r2SCAN predicts that Ca2AgTeO6 in P1, No. 1 has a largest sphere-integrated spin magnetisation of 0.43 μ_B.